Simulation summary

At the r2SCAN+rVV10 level, ordered MgIn0.25Ga0.75SbSe (Pm) shows an energy of formation of -0.7 eV/atom.